First-principles data

## Cd3MgTe4 (space group #38), (100) surface, terminated by Cd2Te2 over MgCdTe2, from the bulk band edges
r2SCAN+rVV10 results
electron affinity χ: 4.17 eV

## L21 Co2MnSi, Sr as a dilute alloying solute
r2SCAN results
remark: it replaces Mn
dissolution enthalpy under solute-saturated conditions: 4.90 eV
ΔV on adding the solute: 14.1 Å³ per solute atom
magnetic moment m of the solute: -0.1 μ_B

## Ba3Si4P6 (space group P21/m), (10-1) surface, ending in half a plane of Ba over Si
r2SCAN results
direction-averaged surface stress (tensile positive): 0.6 N/m

## CuS2Sc (space group #156), vacancy on the copper sublattice, at the allowed chemical potentials that minimize its formation energy
r2SCAN with HSE06 band edges results
E_form at the VBM (q = 0): 0.65 eV
E_form at the VBM (q = -1): 0.68 eV

## In4Ir2Y5 (space group #55), (100) surface, terminated by Y over In
r2SCAN results
E_vac − E_F: 3.30 eV

## zinc sulfide (space group #186)
r2SCAN results
ΔE_hull: 0.0 meV atom⁻¹
crystal binding energy relative to isolated atoms: 3.19 eV atom⁻¹
ρ: 4.13 g/cc
observed: ZnS (phase not stated): cohesive energy = 143.4 kcal/mol, density = 4.079 g/cm³ (300 K)

## HLaPo (space group #187), vacancy on the polonium sublattice, at the allowed chemical potentials that minimize its formation energy
r2SCAN with HSE06 band edges results
remark: further charges may be stable
E_form at the VBM (q = +2): -1.50 eV
E_form at the VBM (q = +1): -0.48 eV
E_form at the VBM (q = 0): 1.31 eV

## Al4Sr (space group #139), Mn as a dilute alloying solute
r2SCAN results
remark: it replaces Al; with a chemical potential of -0.2 eV for the replaced atom
dissolution energy from the elemental solute: -0.06 eV